Computed values

PBE+D3(BJ) run on AlGa2N2As (P3m1, trigonal) finished: D(E) averaged from about 0.4 eV below to about 0.4 eV above EF = 0.144 states/eV per atom
PBE run on VGe3 (Pm-3n) finished: D(E) averaged from about 0.4 eV below to about 0.4 eV above EF = 0.635 states/eV per atom, spin polarisation of the electronic states near the Fermi level = -10.18 %, highest spin moment of any atom = 1.456 Bohr magnetons
rSCAN run on Al10MoW (P312, trigonal) finished: D(E) averaged from about 0.4 eV below to about 0.4 eV above EF = 0.176 states/eV per atom
rVV10 run on Si4GeSn3 (Cm, monoclinic) finished: D(E) averaged from about 0.4 eV below to about 0.4 eV above EF = 0.077 states/eV per atom
PBE+D3(BJ) run on Hf3TaSe7Te (P3m1), neutral Se vacancy (site 2 of 7), 36-atom cell finished: D(E) averaged from about 0.4 eV below to about 0.4 eV above EF = 0.292 states/eV per atom
PBE run on HfZr4N5 (R-3m), Sn substituting for Zr (site 1 of 2), 25% Sn finished: D(E) averaged from about 0.4 eV below to about 0.4 eV above EF = 0.213 states/eV per atom
revPBE run on Ti2C (dititanium carbide) (C2/m, monoclinic), O-on-C substitution (OC), substitution level 1/12 finished: D(E) averaged from about 0.4 eV below to about 0.4 eV above EF = 0.681 states/eV per atom
PBE run on BiGaFe6 (P-6m2, hexagonal) finished: D(E) averaged from about 0.4 eV below to about 0.4 eV above EF = 0.767 states/eV per atom, spin polarisation of the electronic states near the Fermi level = -15.45 %, highest spin moment of any atom = 2.221 Bohr magnetons
PBEsol run on Ag3Zn3CdSn (Pmm2), Ga substituting for Sn, 1 in 4 finished: D(E) averaged from about 0.4 eV below to about 0.4 eV above EF = 0.287 states/eV per atom
LAK run on WVN2 (Imm2, orthorhombic) finished: D(E) averaged from about 0.4 eV below to about 0.4 eV above EF = 0.476 states/eV per atom
rSCAN run on Ca2Cd6SiGe (P4mm) finished: D(E) averaged from about 0.4 eV below to about 0.4 eV above EF = 0.359 states/eV per atom
PBE+D3(BJ) run on WHfS2Te2 (P-6m2) finished: D(E) averaged from about 0.4 eV below to about 0.4 eV above EF = 0.409 states/eV per atom
PBEsol run on D019 MgCd3 (P63/mmc), Li substituting for Cd, 1 in 18 (remark: doubtful) finished: D(E) averaged from about 0.4 eV below to about 0.4 eV above EF = 0.281 states/eV per atom
WC run on Hf2Te3S3, neutral Te vacancy (next to 1 S) in a sheet, 32-atom cell finished: D(E) averaged from about 0.4 eV below to about 0.4 eV above EF = 0.178 states/eV per atom
PBE+rVV10L run on Zr2TiN3 (P-3m1) finished: D(E) averaged from about 0.4 eV below to about 0.4 eV above EF = 0.348 states/eV per atom
AM05 run on Si2CGe (Pmn2_1, orthorhombic), Al-on-Si substitution (AlSi) (3-fold site), 25% Al-doped (remark: doubtful) finished: D(E) averaged from about 0.4 eV below to about 0.4 eV above EF = 0.086 states/eV per atom
PBE run on MoNb2TiN4 (P-6m2, hexagonal) finished: D(E) averaged from about 0.4 eV below to about 0.4 eV above EF = 0.460 states/eV per atom, spin polarisation of the electronic states near the Fermi level = -3.16 %, highest spin moment of any atom = 0.125 Bohr magnetons
optB86b-vdW run on MoN (molybdenum mononitride) (P6_3/mmc, hexagonal), W-on-Mo substitution (WMo) (site 1 of 2), -0.8% biaxial strain in the (0001) plane, 1/16 doping finished: D(E) averaged from about 0.4 eV below to about 0.4 eV above EF = 0.401 states/eV per atom
PBE run on HfTiSi4 (F222), W substituting for Ti, 1 in 6 finished: D(E) averaged from about 0.4 eV below to about 0.4 eV above EF = 0.309 states/eV per atom
PBEsol run on Ge2Si3C3Sn2 (P3m1), N substituting for C (site 1 of 3), 1 in 9 finished: D(E) averaged from about 0.4 eV below to about 0.4 eV above EF = 0.144 states/eV per atom
LDA run on CuSb2AlTe5 (P3m1), neutral Al-on-Cu antisite, 36-atom cell (remark: doubtful: the average over energy may be far from the value at the Fermi level itself, and can even change the other way) finished: D(E) averaged from about 0.4 eV below to about 0.4 eV above EF = 0.242 states/eV per atom
r2SCAN run on Al6TaNb (Cmmm, orthorhombic), Ge-on-Al substitution (GeAl) (site 2 of 3), substitution level 1/24 finished: D(E) averaged from about 0.4 eV below to about 0.4 eV above EF = 0.176 states/eV per atom
PW91 run on SnSi3 (P3m1) finished: D(E) averaged from about 0.4 eV below to about 0.4 eV above EF = 0.080 states/eV per atom
GFN1-xTB (tight binding) run on Si4Ge3C (P-43m) finished: D(E) averaged from about 0.4 eV below to about 0.4 eV above EF = 0.160 states/eV per atom